r²SCAN gives an In atom (bonded to 5 O at 2.08 to 2.24 Å) in amorphous indium gallium zinc oxide with an atomic ratio of In:Ga:Zn = 5:1:6 (quenched structure 1, no defects) (remark: such values missed their lab check, which had only other elements; a learned potential made the glass) a nuclear quadrupole interaction constant C_Q(¹¹⁵In) of -159 MHz and a η_Q of 0.72.
HSE06 on r2SCAN geometries gives an In atom (bonded to 4 O and 1 H; to 5 O without the defect; 2.06 Å from the defect) at an O vacancy holding one H (charge +1; as H on metal; the missing O was bonded to 1 In, 1 Ga and 2 Zn; nearest metals Zn at 1.8 Å, In at 2.2 Å, Zn at 2.3 Å, Zn at 3.0 Å and Ga at 3.1 Å) in amorphous InGaZnO4 cooled from the melt at 3 K/ps (remark: such values missed their lab check, which had only other elements; a learned potential made the glass) a nuclear quadrupole interaction constant C_Q(¹¹⁵In) of -215 MHz.
LAK on r2SCAN geometries predicts that an In atom (neighbours O at 2.11, 2.13, 2.27, 2.30 and 2.34 Å; H at 1.85 Å; nearest metal Zn at 3.05 Å; 1.85 Å from the defect) at an O vacancy holding one H (charge -1; as H on metal; the missing O was bonded to 4 In; nearest metals In at 1.9 Å, In at 2.0 Å, In at 2.3 Å, In at 2.3 Å and Ga at 3.5 Å) in amorphous In-Ga-Zn oxide (In:Ga:Zn = 3:1:2) (remark: such values missed their lab check, which had only other elements; a learned potential made the glass; metals trap two of the electrons, and in HSE06 such forms are almost never as stable as charge +1) has a nuclear quadrupole interaction constant C_Q(¹¹⁵In) of 259 MHz and a η_Q of 0.70.
LAK on r2SCAN geometries gives an In atom (with a share of the trapped electrons; neighbours O at 2.15, 2.17, 2.51 and 2.52 Å; nearest metal In at 3.09 Å; 1.71 Å from the defect) at an O vacancy (charge 0; the missing O was bonded to 3 In; nearest metals In at 1.7 Å, In at 2.1 Å, In at 2.3 Å, In at 3.3 Å and In at 4.0 Å) in amorphous In2O3 (remark: such values missed their lab check, which had only other elements; a learned potential made the glass; the structure isn't a minimum in HSE06; it may ionize in a larger cell; the sign means little, as η is near 1) a nuclear quadrupole interaction constant C_Q(¹¹⁵In) of -285 MHz and a η_Q of 0.86.
LAK on r2SCAN geometries gives an In atom (bonded to 5 O; to 6 O without the defect; 2.22 Å from the defect) at an O vacancy (charge +2; the missing O was bonded to 3 In and 1 Ga; nearest metals In at 2.2 Å, In at 2.4 Å, Ga at 2.6 Å, In at 2.8 Å and In at 3.8 Å) in amorphous indium gallium zinc oxide with an atomic ratio of In:Ga:Zn = 4:1:1 (remark: such values missed their lab check, which had only other elements; a learned potential made the glass; the sign means little, as η is near 1) a nuclear quadrupole interaction constant C_Q(¹¹⁵In) of 130 MHz.
r2SCAN with semicore states predicts that an In atom (bonded to 5 O at 2.11 to 2.19 Å) in a-In-Zn-O (cation ratio In:Zn = 2:1) (quenched structure 2, no defects) (remark: such values missed their lab check, which had only other elements; a learned potential made the glass; the sign means little, as η is near 1) has a nuclear quadrupole interaction constant C_Q(¹¹⁵In) of 57 MHz.
r2SCAN with semicore states predicts that an In atom (bonded to 6 O at 2.11 to 2.36 Å) in a-In-Zn-O (cation ratio In:Zn = 1:1) (quenched structure 3, no defects) (remark: such values missed their lab check, which had only other elements; a learned potential made the glass) has a nuclear quadrupole interaction constant C_Q(¹¹⁵In) of 229 MHz.
r²SCAN gives an In atom (bonded to 5 O; 3.86 Å from the defect) at an O vacancy (charge +2; the missing O was bonded to 4 In; nearest metals In at 2.4 Å, In at 2.5 Å, In at 2.6 Å, In at 3.1 Å and In at 3.2 Å) in a-In-Ga-O (cation ratio In:Ga = 3:1) (remark: such values missed their lab check, which had only other elements; a learned potential made the glass; includes a lasting rearrangement of the glass) a nuclear quadrupole interaction constant C_Q(¹¹⁵In) of 257 MHz and a η_Q of 0.23.
HSE06 on r2SCAN geometries predicts that an In atom (bonded to 6 O; 3.49 Å from the defect) at an O vacancy holding two H (charge 0; as two H on metals; the missing O was bonded to 4 In; nearest metals In at 2.1 Å, In at 2.2 Å, In at 2.6 Å, In at 2.6 Å and In at 3.5 Å) in a-In-Ga-O (cation ratio In:Ga = 2:1) (remark: such values missed their lab check, which had only other elements; a learned potential made the glass) has a nuclear quadrupole interaction constant C_Q(¹¹⁵In) of -91 MHz.
LAK on r2SCAN geometries predicts that an In atom (bonded to 5 O at 2.06 to 2.15 Å) in amorphous indium gallium zinc oxide with an atomic ratio of In:Ga:Zn = 2:2:1 (quenched structure 5, no defects) (remark: such values missed their lab check, which had only other elements; a learned potential made the glass) has a nuclear quadrupole interaction constant C_Q(¹¹⁵In) of 161 MHz.
HSE06 on r2SCAN geometries predicts that an In atom (neighbours O at 2.11, 2.13, 2.15 and 2.19 Å; H at 1.83 Å; nearest metal Ga at 3.09 Å; 1.83 Å from the defect) at an O vacancy holding one H (charge +1; as H on metal; the missing O was bonded to 1 In and 3 Ga; nearest metals Ga at 2.1 Å, Ga at 2.1 Å, In at 2.2 Å, Ga at 2.4 Å and Ga at 3.2 Å) in amorphous In-Ga oxide (In:Ga = 1:2) (remark: such values missed their lab check, which had only other elements; a learned potential made the glass) has a nuclear quadrupole interaction constant C_Q(¹¹⁵In) of 287 MHz and a η_Q of 0.33.
r²SCAN predicts that an In atom (neighbours O at 2.03, 2.14, 2.15 and 2.63 Å; H at 1.75 Å; nearest metal In at 2.99 Å; 1.75 Å from the defect) at an O vacancy holding one H (charge +1; as H on metal; the missing O was bonded to 2 In and 2 Zn; nearest metals In at 2.1 Å, In at 2.3 Å, Zn at 2.5 Å, Zn at 3.1 Å and In at 3.7 Å) in amorphous indium gallium zinc oxide with an atomic ratio of In:Ga:Zn = 2:1:2 (remark: such values missed their lab check, which had only other elements; a learned potential made the glass) has a nuclear quadrupole interaction constant C_Q(¹¹⁵In) of -430 MHz and a η_Q of 0.18.